Computed values

| crystal | space group | system | functional | remark | result |
|---|---|---|---|---|---|
| monoclinic ZrO2 | - | C_O defect, O site in a shell of 3 Zr, mean radius 2.09 Å, charge states +3 and +2 with net moments of 1 μB and 2 μB respectively | r²SCAN + one-dimensional multiphonon theory with HSE06 coupling | it has rearranged away from the named sites; one charge is never the lowest (negative U); the spin is unsure; one vibration describes it poorly; the host also self-traps holes; from an extrapolated curve; the repulsion is overstated; such values missed their lab check badly, and real capture can be far faster | direct multiphonon capture cross-section at 300 K (hole capture at charge +2) 3e-22 cm² |
| HfZrO4 | Pc | Cr_Hf defect, spin magnetic moments of 2 and 3 μB in charge states 0 and -1, respectively | r²SCAN + one-dimensional multiphonon theory with HSE06 coupling | the host also self-traps holes; from an extrapolated curve; near or past the s-wave limit, so it only shows fast capture; depends on where the coupling is taken; such values missed their lab check badly, and real capture can be far faster | direct multiphonon capture cross-section at 300 K (hole capture at charge -1) 4.9e-14 cm² |
| 4H-SiC | - | Be_Si-Ti_Si complex, first defect on the hexagonal (h) and second on the cubic (k) Si site, net magnetic moment 1 μB when the charge is -1 and 0 μB when it is -2 | HISS + one-dimensional multiphonon theory with HSE06 coupling | the carrier changes its orbital on the way; such values missed their lab check badly, and real capture can be far faster | direct multiphonon capture cross-section at 300 K (electron capture at charge -1) 2e-22 cm² |
| c-Si | - | As_Si-Pt_Si complex, spin magnetic moments of 0 and 1 μB in charge states +1 and 0, respectively | HISS + one-dimensional multiphonon theory with HSE06 coupling | from an extrapolated curve; other routes probably dominate; such values missed their lab check badly, and real capture can be far faster | direct multiphonon capture cross-section at 300 K (electron capture at charge +1) 9.3e-22 cm²; direct multiphonon capture cross-section at 300 K (hole capture at charge 0) 1.8e-21 cm² |
| α-Al2O3 | - | Nb_Al defect, spin magnetic moments of 2 and 3 μB in charge states 0 and -1, respectively | DD-r²SCAN + one-dimensional multiphonon theory with HSE06 coupling | such values missed their lab check badly, and real capture can be far faster | direct multiphonon capture cross-section at 300 K (electron capture at charge 0) 3.3e-20 cm² |
| A-type La2O3 | - | Ge_La defect, spin magnetic moments of 0 and 1 μB in charge states -1 and -2, respectively | DD-r²SCAN + one-dimensional multiphonon theory with HSE06 coupling | one charge is never the lowest (negative U); one vibration describes it poorly; from an extrapolated curve; such values missed their lab check badly, and real capture can be far faster | direct multiphonon capture cross-section at 300 K (electron capture at charge -1) 4.4e-22 cm² |
| monoclinic Ga2O3 | - | Be_Ga defect, Ga site in a shell of 4 O, mean radius 1.84 Å, charge states +1 and 0 with net moments of 2 μB and 1 μB respectively | HSE06 + one-dimensional multiphonon theory | the same atoms are lower as another defect; the host also self-traps holes; from an extrapolated curve; such values missed their lab check badly, and real capture can be far faster | direct multiphonon capture cross-section at 300 K (hole capture at charge 0) 1.4e-16 cm²; direct multiphonon capture cross-section at 150 K (hole capture at charge 0) 1e-16 cm²; direct multiphonon capture cross-section at 450 K (hole capture at charge 0) 1.7e-16 cm²; direct multiphonon capture coefficient at 300 K (hole capture at charge 0) 8.3e-10 cm³/s; activation energy of the capture cross-section near 300 K (hole capture at charge 0) 0.02 eV |
| baddeleyite-type HfO2 | - | In_Hf-Nb_Hf complex, total magnetic moment 1 μB for q = -1 and 2 μB for q = -2, metastable configuration at q = -1 | DD-r²SCAN + one-dimensional multiphonon theory with HSE06 coupling | the pair isn't bound at some charges; such values missed their lab check badly, and real capture can be far faster | direct multiphonon capture cross-section at 300 K (electron capture at charge -1) 4.7e-18 cm² |